Computed values

aqueous cleavage of the Ge-Ge bond of GeH2(GeH3)-GeH3 (a cluster model of germanium) by F⁻ with NH4⁺, microsolvated by 3 additional H2O, c(preassociated etchant) = 1 mol/L, direct path without an adduct
functional: ωB97M-V/C-PCM//B3LYP-D4
remark: this method missed its lab check; the change with temperature is unreliable; ωB97M-V's barriers for Ge and SiGe are far above those from measured etch rates
log10 of the pseudo-first-order Eyring rate constant per bond in s⁻¹ at 80 °C and 1 mol/L preassociated etchant: -10.9

water attack on Si(OH)3-Cl with Si–Cl bond rupture in aqueous media, in neat water with 3 additional explicit waters, associative route
functional: r²SCAN-D4/SMD//B3LYP-D4
remark: this method missed its lab check; the change with temperature is unreliable
common logarithm of the transition-state theory (TST) rate per bond per second in pure water at 80 °C: 5.9
common logarithm of the transition-state theory (TST) rate per bond per second in pure water at 160 °C: 5.6

oxidation by aqueous peracetic acid (PAA) of the Si-H bond in silicon modeled as a Si(SiH3)(OH)2-H cluster, explicit solvation by 3 extra waters, 1 molar etchant, oxidation in more than one elementary step
functional: ωB97M-V/C-PCM//B3LYP-D4
remark: this method missed its lab check; the change with temperature is unreliable
log10 k (Eyring, per bond, k in s⁻¹, 80 °C, 1 M etchant): -4.8

the aqueous cleavage of the Si-N bond of Si(OPO(OH)2)(OH)2-NHSiH3 (a cluster model of nitride in phosphoric acid) by H3PO4, 3 further explicit waters, etchant at 1 mol/L, associative path
functional: LC-ωPBE-D3(BJ)/SMD//B3LYP-D4
remark: this method missed its lab check; the change with temperature is unreliable; ωB97M-V's Si-N barriers are far below those from measured etch rates
log10 k (Eyring, per bond, k in s⁻¹, 80 °C, 1 M etchant): 7.7
log10 k (Eyring, per bond, k in s⁻¹, 160 °C, 1 M etchant): 8.6

ScF2(H2O)–OSc(OH)2(H2O) + H3O⁺(aq) (Sc–O acid hydrolysis, Sc2O3 cluster model), explicit solvation by 3 extra waters, 1 molar etchant, hydrolytic mechanism
functional: PBE0-D3(BJ)/SMD//B3LYP-D4
remark: this method missed its lab check; the change with temperature is unreliable; the metal has fewer neighbors than in many solids, so may react far more easily than its film; the metal may hold too few waters; ωB97M-V's barriers on metals are below measured ones; forms with a further bridge, which can be much lower, were left out
log10 k (Eyring, per bond, k in s⁻¹, 80 °C, 1 M etchant): 6.0
log10 k (Eyring, per bond, k in s⁻¹, 160 °C, 1 M etchant): 6.9

the aqueous cleavage of the Si-N bond of SiH(OH)2-NHSiH3 (a cluster model of silicon nitride) by water, 3 further explicit waters, in pure water, direct path with no adduct
functional: r²SCAN-D4/SMD//B3LYP-D4
remark: this method missed its lab check; the change with temperature is unreliable; ωB97M-V's Si-N barriers are far below those from measured etch rates
common logarithm of the transition-state theory (TST) rate per bond per second in pure water at 80 °C: 1.2
common logarithm of the transition-state theory (TST) rate per bond per second in pure water at 160 °C: 2.0

cleavage of the Si–Ge bond by aqueous OH⁻ in the SiH(GeH3)(SiH3)-GeH3 cluster model of SiGe, adduct-free direct pathway, 1 M etchant, 3 added explicit waters
functional: ωB97M-V/C-PCM//B3LYP-D4
remark: this method missed its lab check; the change with temperature is unreliable; ωB97M-V's barriers for Ge and SiGe are far above those from measured etch rates
log10 k (Eyring, per bond, k in s⁻¹, 80 °C, 1 M etchant): 1.8

aqueous oxidation of the Si-Si bond of SiH(OSiH3)(SiH3)-SiH3 (a cluster model of silicon's native oxide) by peracetic acid, explicit solvation by 3 extra waters, 1 molar etchant, oxidation in more than one elementary step
functional: LC-ωPBE-D3(BJ)/SMD//B3LYP-D4
remark: this method missed its lab check; the change with temperature is unreliable
log10 k (Eyring, per bond, k in s⁻¹, 80 °C, 1 M etchant): -4.3